Calculated properties

formula  symmetry  case  method  result
Lu2PdPtP2  #8  -  HSE12s  theoretical VBM–CBM gap 0.00 eV
NaLa2TaO6  P21/c  -0.8% biaxial strain in the (010) plane  SG4  strain energy 1.047 meV/atom; mean in-plane stress σ_∥ (positive = tensile) -1.327 GPa